Within r2SCAN+rVV10, Bi6PdLa12Se5 in C2/m, #12 is found to have an average volume per atom of 32 Å³/atom.
In4HgTe2Se in P2/m, #10 was studied in r2SCAN+rVV10, where its average volume per atom equals 28 Å³/atom.